Simulation summary

DFT-r2SCAN run on CuAu-ordered GaAlAs2 (P-4m2), Ba on Ga's site, an ordered alloy finished: dNN(Ba–As) at q = 0 = 2.96 Å, off-center displacement of Ba (charge state 0) = 0.86 Å, dNN(Ba–As) at q = -1 = 2.99 Å, off-center displacement of Ba (charge state -1) = 0.67 Å
DFT-r2SCAN run on zincblende GaAs, Ba(Ga) finished: dNN(Ba–As) at q = +1 = 2.95 Å, off-center displacement of Ba (charge state +1) = 1.21 Å, dNN(Ba–As) at q = 0 = 2.93 Å, off-center displacement of Ba (charge state 0) = 1.11 Å, dNN(Ba–As) at q = -1 = 2.89 Å, off-center displacement of Ba (charge state -1) = 1.03 Å